Computed values

collision-limit rate theory on ωB97M-V//ωB97X-D3(BJ) predicts that the ligand-exchange pathway from Hf(CH3)3Cl + Al(CH3)3 to Hf(CH3)4 + Al(CH3)2Cl in the gas phase (remark: not checked against measurements; no saddle was found, and the real rate may be far lower) has a common logarithm of an upper bound on the high-pressure-limit reaction probability per collision at 100 °C of -6.1, a common logarithm of an upper bound on the high-pressure-limit reaction probability per collision at 200 °C of -4.8, a common logarithm of an upper bound on the high-pressure-limit reaction probability per collision at 300 °C of -4.0 and a common logarithm of an upper bound on the high-pressure-limit reaction probability per collision at 400 °C of -3.3.

LAK on r2SCAN geometries gives an O atom (bonded to 1 In, 1 Ga and 1 Zn; 3.41 Å from the defect) at interstitial H (charge -1; as a hydroxyl; nearest metals Ga at 2.3 Å, Zn at 2.6 Å, In at 2.7 Å, Ga at 2.7 Å and Ga at 3.0 Å) in amorphous In-Ga-Zn oxide (In:Ga:Zn = 3:2:1) (remark: such values missed their lab check; a learned potential made the glass; it may ionize in a larger cell; metals trap two of the electrons, and in HSE06 such forms are almost never as stable as charge +1) a ¹⁷O C_Q of 3.80 MHz.

ωB97M-V with measured sublimation enthalpies and rev-vdW-DF2's formation energy of the solid gives the net deposition reaction Ni(CH2CHCH2)2 (g) + 14⁄15 Si3H8 (g) -> NiSi2 (s) + 4⁄5 SiH3CH2CHCH2 (g) + 9⁄5 C2H4 (g) + 29⁄15 H2 (g) (remark: this method missed its lab check) a Δ_rH(298 K) of -3.05 eV.

rev-vdW-DF2//r2SCAN+rVV10 gives the removal of one surface atom as Ru(g) on Ru(10-10) + 1.1 H/nm² (adsorbed on the bare surface) (lateral cell area of 0.92 nm²) (remark: not checked against measurements; an upper bound; its electronic state is in doubt; r2SCAN+rVV10's magnetism here may be an artefact) a removal energy at the easiest site found, with any ligands taken from the surface of 8.27 eV.

r2SCAN-D4/SMD//B3LYP-D4 gives the aqueous oxidation of the Al-As bond of AlCl2(H2O)-AsH2 (a cluster model of AlAs) by Br2 (3 further explicit waters, etchant at 1 mol/L, multistep oxidation) (remark: this method missed its lab check; no saddle was found, so a constrained structure stands in for it; includes the metal's uptake of water; the metal may hold too few waters) a free energy of TS1 with respect to the isolated reactants, As-Br bond formation plus Br-Br rupture, 25 °C of -14.2 kJ/mol.

r²SCAN predicts that Ga on Zr's site next to Nb on Zr's site in monoclinic ZrO2 [P21/c] (in its lowest form at each charge) (remark: the pair may not be bound; its two charges lie on unlike sites or axes; not checked against measurements) has a trap level E_t − E_v (-/2-) of 3.90 eV, a d(E_T − E_V)/dp, -1/-2 level of 21 meV/GPa and a linear pressure coefficient of E_CBM − ε(-1/-2) of -21 meV/GPa.

r2SCAN+rVV10 on rev-vdW-DF2 geometries predicts that an ordered monolayer of the thiol C10H5F17S (R-SH → RS* + ½ H2, R = 1H,1H,2H,2H-perfluorodecyl) on bare WC(0001), ending in W (remark: this kind of calculation missed its lab check) has a grafting density giving the lowest per-molecule energy (of 2.28, 2.73 and 3.42) of 2.28 molecules/nm².

HISS predicts that carbon-site aluminum (AlC) in 4H-silicon carbide (quasi-cubic C site, spin moment 1 μB in charge state +4 and 2 μB in charge state +3) (remark: it has rearranged away from the named sites; the spin is unsure; an unsure charge correction; this method missed its lab check) has a trap level E_t − E_v (4+/3+) of 0.69 eV and a trap depth E_c − E_t (4+/3+) of 2.99 eV.

PBEsol ΔSCF on r2SCAN+rVV10 geometries gives an F atom (in C5H3F6O2; bonded to C; one of 6 alike) of reacted hexafluoroacetylacetone (enol) (turned into C5H3F6O2 (with H from the slab, on Si)) on H-terminated Si(111) (one H per top-layer Si atom) (at a coverage of 0.87/nm²) (remark: not checked against measurements; other products may be lower) a F 1s chemical shift relative to F bonded to C in gas-phase Hhfac, mean over 6 alike atoms of -1.70 eV.

transition-state theory on PBEsol with r2SCAN+rVV10's prefactor gives a single Pt adatom on monolayer h-BN under 3% of biaxial tension (remark: the same calculation in r2SCAN+rVV10 missed its lab check on barriers) a hop frequency per pathway in the easiest direction at 25 °C of 0.019 s⁻¹, a hop frequency per pathway in the easiest direction at 100 °C of 12 s⁻¹, a hop frequency per pathway in the easiest direction at 250 °C of 19000 s⁻¹ and a hop frequency per pathway in the easiest direction at 400 °C of 1.1e+06 s⁻¹.

LAK ΔSCF on r2SCAN geometries gives an In atom (neighbours O at 2.08, 2.13, 2.16 and 2.20 Å; H at 1.99 Å; nearest metal Ga at 3.04 Å; 1.99 Å from the defect) at an O vacancy holding one H (charge +1; as H on metal; the missing O was bonded to 4 In; nearest metals In at 2.1 Å, In at 2.1 Å, In at 2.4 Å, In at 2.5 Å and Ga at 3.4 Å) in amorphous In-Ga-O with In:Ga = 2:1 (remark: not checked against measurements; a learned potential made the glass; without the cell's charged background, about 0.2 eV higher per unit of positive charge) an In 3d BE shift vs. mean In BE of the defect-free film of 0.40 eV.

HSE06 predicts that a hydrogen interstitial defect adjacent to an oxygen self-interstitial (H_i–O_i) in bixbyite indium(III) oxide (total magnetic moment 1 μB for q = 0 and 0 μB for q = -1) (remark: one charge is never the lowest (negative U); such barriers missed their lab check, and real ones can be far lower) has a classical activation energy for electron capture at charge 0, from the CC diagram of 0.02 eV and a Marcus barrier for electron capture in charge state 0 of 0.01 eV.

PBE0-D3(BJ)//ωB97X-D3(BJ) gives the gas-phase dissociative electron attachment e⁻ + CrO2(OEt)2 → CrO(OEt)2 + O⁻ (remark: not checked against measurements; the double hybrid and the other functionals disagree) a thermodynamic threshold energy at 0 K of 2.82 eV.

ωB97M-V/C-PCM//B3LYP-D4 gives the aqueous cleavage of the Sn-O bond of Sn(CH3)2(OH)-OSn(OH)2CH3 (a cluster model of a tin-oxo resist) by H2O2 (keeping its O-O bond) (with 3 extra explicit water molecules and 1 M etchant, route where the new group first attaches to the metal) (remark: this method missed its lab check; the change with temperature is unreliable; rough, as its top isn't a saddle; the metal has fewer neighbors than in many solids, so may react far more easily than its film; the metal may hold too few waters; ωB97M-V's barriers on metals are below measured ones; forms with a further bridge, which can be much lower, were left out) a common logarithm of the transition-state theory (TST) rate per bond per second in 1 molar etchant at 80 °C of 8.6.

r2SCAN+rVV10 gives hydroxylated bixbyite Y2O3(111), with 3.1 bridging OH per nm², after adsorbing 2.1 HCl per nm² (1.94 nm² cell) (remark: a rebuilt layer, which a real surface needn't reach; from a provisional projection) a mean ICOHP in the starting surface of the yttrium–oxygen back bonds that remain intact, surface Y subsequently bonded to 1 added Cl of -3.38 eV and an avg. ICOHP (Y–O back bonds, intact), after modification, surface Y bound to 1 added Cl of -3.30 eV.

HSE06 gives niobium-site cerium (CeNb) in zeta-niobium(V) oxide (Δμ_i = 0 for all elements, relative to the elemental phases) (remark: a hybrid suits this metal reservoir poorly; not checked against measurements) a ΔH_f (E_F = E_VBM + E_g/2) of -0.35 eV, a lowest-formation-energy charge state at midgap of -1 e, a formation energy in the +3 charge state with the Fermi level at the valence band maximum of -3.40 eV, a formation energy in the -1 charge state with the Fermi level at the valence band maximum of 1.69 eV and a formation energy in the -2 charge state with the Fermi level at the valence band maximum of 5.10 eV.